When the band of the Ge-Si stretch of SiH3 bonded to Ge (one mode per cell) at the reacting site after the step SiH3CH3(g) → SiH3* + CH3* (at the two atoms of one dimer (bare Ge and bare Ge)) on otherwise H-covered Si(001)-2×1 (2.4 nm² cell) is calculated with PBEsol (remark: not checked against measurements; the product may have lower forms), the IR band intensity per simulation cell (electric field along the surface normal) is 0.0 km/mol. When the band of the symmetric C-H stretch of CH3 bonded to Si (2 modes per cell) at the reacting site after the step N-H* + SiMe3(NMe2) → N-SiMe2(NMe2)* + CH4 on β-Si3N4(0001) (NH2: 6.0 nm⁻², NH: 6.0 nm⁻²) (cell covering 1.5 square nanometres) is calculated with rev-vdW-DF2 (remark: not checked against measurements; the product may have lower forms), the IR band intensity per simulation cell (electric field along the surface normal) is 5.1 km/mol. We ran PBEsol on the band of the N-H stretch of hydrogen-bonded NH bonded to Al and Hf (one mode per cell) at the reacting site after the step N-H* + HfCl4 → N-HfCl3* + HCl on NH2/H-terminated AlN(10-10) (one NH2 on each surface Al, one H on each surface N) (cell covering 0.9 square nanometres) (remark: not checked against measurements; the product may have lower forms) and found that its IR band intensity per simulation cell (electric field along the surface normal) is 16 km/mol. We ran rev-vdW-DF2 on the band of the bend of OH bonded to Si (mixed with the Si-O stretch of OH bonded to Si; one mode per cell) at the reacting site after the step O-H* + SiHCl3 → O-SiHCl2* + HCl on SiO2 (amorphous, surface OH: 4.1 nm⁻²) (cell covering 1.5 square nanometres) (remark: not checked against measurements; one small patch, and a learned potential made the glass; the product may have lower forms) and found that its IR band intensity per simulation cell (electric field along the surface normal) is 71 km/mol. We ran PBEsol on the band of the torsion of SH bonded to Zn (mixed with the bend of SH bonded to three Zn; the higher in wavenumber of 2 such; one mode per cell) on zinc-blende ZnS(110) with 1 ML of H2S (one per surface Zn), one-third dissociated into SH and H (cell covering 1.2 square nanometres) (remark: not checked against measurements) and found that its IR band intensity per simulation cell (electric field along the surface normal) is 0.0 km/mol. We ran PBEsol on the band of the O-H stretch of OH bonded to two Al (the lower in wavenumber of 2 such; one mode per cell) at the reacting site before the step O-H* + MoCl5 → O-MoCl4* + HCl on hydroxylated alpha-Al2O3 (0001) carrying 15.3 × 10¹⁴ bridging OH/cm² (cell covering 1.4 square nanometres) (remark: not checked against measurements) and found that its IR band intensity per simulation cell (electric field along the surface normal) is 6.7 km/mol. When the band of the umbrella of SiH3 bonded to Ge (one mode per cell) at the reacting site before the step SiH3* → SiH* + H2(g) (at two bonded surface atoms (Ge-SiH3 and Ge-H)) on otherwise H-terminated Ge(110) (cell covering 1.4 square nanometres) is calculated with PBEsol (remark: not checked against measurements), the IR band intensity per simulation cell (electric field along the surface normal) is 84 km/mol. When the band of the symmetric Hf-O stretch of OH bonded to two Hf (mixed with the symmetric Hf-O stretch of O bonded to two Hf; skeletal bend at Hf bonded to two Cl and three O; one mode per cell) at the reacting site before the step (O)2HfCl2* + H2O → (O)2HfCl(OH)* + HCl (earlier: HfCl4 binds at O-H and loses Cl as HCl, then the grafted group loses Cl as HCl to another O-H) on OH-covered monoclinic HfO2(-111) (2.3 terminal OH nm⁻², 2.3 bridging OH nm⁻²) (cell covering 1.3 square nanometres) is calculated with PBEsol (remark: not checked against measurements; less sure, as it couples to atoms that were held; rough, from few k-points), the IR intensity per cell summed over both in-plane directions is 120 km/mol. We ran rev-vdW-DF2 on the band of the torsion of NH3 bonded to Ga (one mode per cell) on GaN(0001), with NH2 on three in four of the top Ga atoms and NH3 on the rest (1.0 nm² cell) (remark: not checked against measurements; the slab has an unscreened polarization field) and found that its IR band intensity per simulation cell (electric field along the surface normal) is 0.6 km/mol. When the band of the O-H stretch of weakly hydrogen-bonded OH bonded to Ga (2 modes per cell) on hydroxylated (010) β-Ga2O3 (OH coverage: 5.8 nm⁻² terminal, 5.8 nm⁻² bridging) (cell covering 1.4 square nanometres) is calculated with PBEsol (remark: not checked against measurements), the IR band intensity per simulation cell (electric field along the surface normal) is 10 km/mol.